## Mg14CrVO16 in P4/mmm
DFT (r2SCAN) results
mean spins with what they induce (Cr): 3.98 μB
mean spins with what they induce (V): 2.96 μB